Simulation summary

α-cristobalite SiO$_2$(101) surface with a single-silanol density of 4.9 nm⁻², reaction Ni(CO)4 → Ni(CO)3* + CO (neutral ligand's displacement), slab model with a 1.63 nm² lateral cell by r²SCAN+rVV10 -> QTAIM (Bader) charge of the reacting O atom at the transition state -1.45 e, QTAIM (Bader) charge of the reacting Ni atom at the transition state 0.60 e, QTAIM (Bader) charge of the reacting C atom at the transition state 1.17 e